Computed values

Formula & Space group & System & Theory & Result \\
\hline
tetragonal RuCaC & P4/nmm & at 6 GPa & r²SCAN+SOC & DOS near E$_F$ (about ±0.2 eV) 0.500 states/eV per atom \\
tetragonal MnFe$_2$B$_2$ & P4/mbm & - & PBEsol+SOC & DOS near E$_F$ (about ±0.2 eV) 0.843 states/eV per atom; maximum atom-resolved spin moment 1.706 Bohr magnetons; largest orbital moment magnitude on any atom 0.031 Bohr magnetons \\
Lu2NiAl4Si2 & I4/mmm & - & DFT (PBEsol) & DOS near E$_F$ (about ±0.2 eV) 0.318 states/eV per atom \\
trigonal Sn$_2$PdNi$_2$ & P3m1 & +1.5% biaxial strain in the (0001) plane & SCAN & DOS near E$_F$ (about ±0.2 eV) 0.436 states/eV per atom \\